Q: What does scalar-relativistic MP2 give for a pair of neutral N and Rb atoms in vacuum (lowest electronic state found, relative to the separate atoms) (remark: not checked against measurements)?
A: The interaction energy (1 Å apart) is 43.25 eV, the interaction energy (1.1 Å apart) is 25.88 eV, the interaction energy (1.2 Å apart) is 15.71 eV, the interaction energy (1.3 Å apart) is 9.735 eV, the interaction energy (1.4 Å apart) is 6.206 eV and the interaction energy (1.5 Å apart) is 4.109 eV.

Q: What does scalar-relativistic MP2 give for a pair of neutral Na and In atoms in vacuum (lowest electronic state found, relative to the separate atoms) (remark: not checked against measurements)?
A: The interaction energy (1.8 Å apart) is 4.475 eV, the interaction energy (2 Å apart) is 2.229 eV, the interaction energy (2.2 Å apart) is 0.930 eV, the interaction energy (2.4 Å apart) is 0.205 eV and the interaction energy (2.6 Å apart) is -0.180 eV.

Task: estimate the scalar-relativistic CCSD(T) result for an isolated pair of neutral O and Cd atoms (lowest electronic state found, relative to the separate atoms) (remark: not checked against measurements).
Answer: interaction energy (1.1 Å apart) 33.81 eV, interaction energy (1.2 Å apart) 20.18 eV, interaction energy (1.3 Å apart) 11.54 eV, interaction energy (1.4 Å apart) 6.119 eV, interaction energy (1.5 Å apart) 2.796 eV and interaction energy (1.6 Å apart) 0.846 eV

Task: estimate the scalar-relativistic ωB97M-V result for a pair of neutral Mo and Sn atoms in vacuum (lowest electronic state found, relative to the separate atoms) (remark: not checked against measurements).
Answer: interaction energy (0.8 Å apart) 596.2 eV, interaction energy (0.9 Å apart) 367.7 eV, interaction energy (1 Å apart) 236.7 eV, interaction energy (1.1 Å apart) 156.5 eV, interaction energy (1.2 Å apart) 104.6 eV and interaction energy (1.3 Å apart) 70.27 eV

Task: estimate the scalar-relativistic LDA result for a pair of neutral Kr and Hg atoms in vacuum (lowest electronic state found, relative to the separate atoms) (remark: not checked against measurements).
Answer: interaction energy (0.35 Å apart) 9809.4 eV, interaction energy (0.4 Å apart) 6770.9 eV, interaction energy (0.45 Å apart) 4770.8 eV, interaction energy (0.5 Å apart) 3393.2 eV, interaction energy (0.6 Å apart) 1822.3 eV and interaction energy (0.7 Å apart) 1061.1 eV

Q: What does scalar-relativistic LDA give for a pair of neutral N and Zn atoms in vacuum (lowest electronic state found, relative to the separate atoms) (remark: not checked against measurements)?
A: The interaction energy (0.9 Å apart) is 45.87 eV, the interaction energy (1 Å apart) is 27.81 eV, the interaction energy (1.1 Å apart) is 16.19 eV, the interaction energy (1.2 Å apart) is 8.916 eV, the interaction energy (1.3 Å apart) is 4.480 eV and the interaction energy (1.4 Å apart) is 1.873 eV.

Q: What does scalar-relativistic Hartree-Fock give for an isolated pair of neutral Zn and Sn atoms (lowest electronic state found, relative to the separate atoms) (remark: not checked against measurements)?
A: The interaction energy (0.3 Å apart) is 9255.8 eV, the interaction energy (0.35 Å apart) is 6207.2 eV, the interaction energy (0.4 Å apart) is 4356.5 eV, the interaction energy (0.45 Å apart) is 3117.2 eV, the interaction energy (0.5 Å apart) is 2216.0 eV and the interaction energy (0.6 Å apart) is 1192.5 eV.

Q: What does scalar-relativistic PBE0 give for a pair of neutral Ge and Lu atoms in vacuum (lowest electronic state found, relative to the separate atoms) (remark: not checked against measurements)?
A: The interaction energy (1.4 Å apart) is 29.03 eV, the interaction energy (1.5 Å apart) is 18.61 eV, the interaction energy (1.6 Å apart) is 11.76 eV, the interaction energy (1.8 Å apart) is 4.129 eV, the interaction energy (2 Å apart) is 0.702 eV and the interaction energy (2.2 Å apart) is -1.274 eV.

Q: What does scalar-relativistic LDA give for a pair of neutral Al and Rb atoms in vacuum (lowest electronic state found, relative to the separate atoms) (remark: not checked against measurements)?
A: The interaction energy (1.1 Å apart) is 71.62 eV, the interaction energy (1.2 Å apart) is 49.80 eV, the interaction energy (1.3 Å apart) is 34.50 eV, the interaction energy (1.4 Å apart) is 23.93 eV, the interaction energy (1.5 Å apart) is 16.70 eV and the interaction energy (1.6 Å apart) is 11.76 eV.

Task: estimate the scalar-relativistic LDA result for a pair of neutral Ru and W atoms in vacuum (lowest electronic state found, relative to the separate atoms) (remark: not checked against measurements; lacks spin-orbit coupling, which matters here).
Answer: interaction energy (1.8 Å apart) -5.667 eV and interaction energy (2 Å apart) -6.914 eV

Q: What does scalar-relativistic Hartree-Fock give for an isolated pair of neutral B and Cu atoms (lowest electronic state found, relative to the separate atoms) (remark: not checked against measurements)?
A: The interaction energy (0.8 Å apart) is 53.72 eV, the interaction energy (0.9 Å apart) is 32.50 eV, the interaction energy (1 Å apart) is 20.42 eV, the interaction energy (1.1 Å apart) is 13.10 eV, the interaction energy (1.2 Å apart) is 8.425 eV and the interaction energy (1.3 Å apart) is 5.329 eV.

Q: What does scalar-relativistic CCSD(T) give for a pair of neutral Ca and Rb atoms in vacuum (lowest electronic state found, relative to the separate atoms) (remark: not checked against measurements)?
A: The interaction energy (0.4 Å apart) is 2602.6 eV, the interaction energy (0.45 Å apart) is 1838.3 eV, the interaction energy (0.5 Å apart) is 1338.3 eV, the interaction energy (0.6 Å apart) is 775.0 eV, the interaction energy (0.7 Å apart) is 489.1 eV and the interaction energy (0.8 Å apart) is 321.8 eV.